Calculated properties

| crystal | space group | case | theory | remark | result |
|---|---|---|---|---|---|
| carbon | Fd-3m, cubic | point defect Ag_{C} | DFT-HSE06 | - | E(+2/+1) - E_VBM 0.41 eV; E_CBM - E(+2/+1) 4.89 eV; E(+1/0) - E_VBM 1.92 eV; E_CBM - E(+1/0) 3.38 eV; E(0/−1) - E_VBM 2.94 eV; E_CBM - E(0/−1) 2.36 eV |
| CuGa2AsS2 | I-4m2 | N on S's site | DD-RSH-CAM | further charges may be stable | E(0/−1) - E_VBM 1.12 eV; E_CBM - E(0/−1) 0.37 eV |
| Cs3AlP2 | P21/c | (100) surface, ending in Cs over Cs, from the bulk band edges | r2SCAN+rVV10 | The ionisation energy lies outside the usual range, so it may be wrong | E_vac − E_CBM 0.64 eV |
| Pb3SnTe4(111) | P4/mmm, tetragonal | terminated by PbTe over PbTe and PbTe, from the bulk band edges | r2SCAN+rVV10 | - | E_vac − E_VBM 4.22 eV |
| CoP2 | P21/c | (001) surface, ending in P over P and Co | DFT-r2SCAN | - | tensile surface stress τ averaged over in-plane directions -1.1 N/m |
| Cu2HgSSe3Sn | Cm, monoclinic | point defect V_{S}, in the growth regime where the defect forms most readily | r2SCAN with HSE06 band edges | further charges may be stable | ΔE_f(q = 0) with the Fermi energy at the VBM 0.98 eV |
| Ca2O4Ti | Pnma, orthorhombic | point defect Cl_{O}, 8d site (0.16, 0.54, 0.28) | r2SCAN with HSE06 band edges | - | 300 K emission peak width (FWHM) for capture of a VBM hole by the 0 charge state 0.72 eV |
| MgO6ReSr2(001) | C2/m, monoclinic | terminated by Mg over O and, on the other side, terminated by O over Sr | DFT-r2SCAN | - | average surface energy 1.38 J/m2; isotropic part of the mean tensile surface stress -0.2 N/m |
| SrGe0.5Nb0.5O3 | Pm-3m, cubic | random-alloy phase | DFT-r2SCAN | - | atomic volume 12.3 Å³/atom |
| CsCuS4 | P212121, orthorhombic | point defect As_{S}, 4a site at x = 0.15, y = 0.36, z = 0.85, growth conditions giving the lowest defect formation energy | r2SCAN+rVV10 with HSE06 band edges | - | defect formation energy at mid-gap 1.13 eV |
| pre-perovskite PTO | I4/m, tetragonal | electron trapped by its own lattice distortion | DFT-r2SCAN | no self-trapped carrier was found | polaron binding energy 0.00 eV |
| IGZO | P2/m, monoclinic | (V_{Zn} + Mg_{Zn}) complex, chemically ordered alloy | DFT-HSE06 | - | pairing energy for Mg_{Zn}^× + V_{Zn}′′ -> (Mg_{Zn}-V_{Zn})′′ (isolated defects minus complex) 0.05 eV |